polar orthorhombic (Pca21) HfO2 with Ba on 6.25% of the cation sites and W on 6.25% of the cation sites, stress-free, one quasi-random Hf28Ba2W2O64 cell
functional: r2SCAN+rVV10
effective coordination number around Ba: 7.0
mean bond length around Ba: 2.498 Å
effective coordination number around Hf: 6.5
mean bond length around Hf: 2.130 Å
effective coordination number around W: 6.0
mean bond length around W: 1.959 Å